First-principles data

TiHfSrBaO$_{6}$ [Pmmm] by GGA-PBEsol -> first-shell Ba bond distance (max.) 2.873 Å
cinnabar HgTe, under an applied pressure of 0.5 GPa by WC -> theoretical lowest direct band-gap energy E$_{dir}$ 0.525 eV [expt.: HgTe (zincblende, F-43m) at ambient pressure: band gap 0.0 eV (298 K, zero-gap, direct)]
Sb$_{2}$Se$_{3}$ [Pnma] by PBEsol+D3(BJ) -> directional harmonic mean hole mass ⟨1/m$_{h}$*⟩⁻¹ 0.402 m_0
WZrS2Se2 [P3m1] by LDA (remark: doubtful) -> density of states N(E) averaged over approximately E$_{F}$ ± 0.2 eV 0.199 states/eV per atom
Zr$_{2}$S$_{2}$SeTe, freestanding sheet, under an in-plane biaxial strain of +3% by GGA-PBE (remark: doubtful) -> ionisation energy 5.29 eV
In2PSb [R-3m] by LDA (remark: without LO-TO splitting) -> highest optical phonon frequency at Γ 188 cm^-1
Cr2Nb3N5 [P-6m2] by LDA -> atomic volume 9.4 Å³ per atom
SrLaInO4 [I4mm] by r²SCAN -> atomic volume 15.3 Å³ per atom
ZrSr$_{2}$GeO$_{6}$ [Fm-3m] by B3LYP -> theoretical lowest direct band-gap energy E$_{dir}$ 6.362 eV
ZnMn$_{2}$Te$_{3}$ [P-3m1] by MACE-MPA-0 (machine-learned potential) -> C$_{44}$ 26.19 GPa
AlGa$_{2}$LuO$_{6}$ [R3] by r²SCAN -> elastic-constant Debye temperature T$_{D}$ 548.3 K
MoReS$_{2}$Te$_{2}$ [P3m1], ε$_{biax}$ = +2% in the (0001) plane, all other strains zero by PBE+D3(BJ) -> density of states N(E) averaged over approximately E$_{F}$ ± 0.2 eV 0.501 states/eV per atom, energy relative to the unstrained structure 7.948 meV per atom, direction-averaged in-plane stress σ$_{ip}$ (positive for tension) 3.270 GPa
Al$_{2}$ZnO$_{4}$ spinel [Fd-3m], +2.4% (001) biaxial strain by HSE06@PBE -> theoretical lowest direct band-gap energy E$_{dir}$ 5.799 eV
Si$_{3}$Ge$_{2}$Sn [P3m1], +1% (0001) biaxial strain by GFN1-xTB (tight binding) -> energy relative to the unstrained structure 1.976 meV per atom, direction-averaged in-plane stress σ$_{ip}$ (positive for tension) 1.291 GPa
NaCl-type LaAs by LDA (remark: doubtful) -> density of states N(E) averaged over approximately E$_{F}$ ± 0.2 eV 0.096 states/eV per atom
ordered Zr$_{0.5}$Ti$_{0.5}$O$_{2}$ [I-4m2], lattice parameters set to HfZrO$_{4}$ values by GGA-PBEsol -> average nearest-neighbor distance ⟨d$_{NN}$⟩ 2.036 Å, average distance from the Ti site to its 6 nearest neighbors 2.032 Å